crystal & symmetry & theory & net magnetic moment μ [Bohr magnetons per atom] \\
\hline
Mn$_2$CoAs$_3$ & P6$_3$/mmc, no. 194 & r²SCAN & 1.36 \\